CaSnB$_{12}$ in #225 by r2SCAN → mean atomic volume 10 A^3/atom
Hf$_{4}$Zn$_{3}$Ga in #47 by r2SCAN → density of states at the Fermi level 0.51 per eV per atom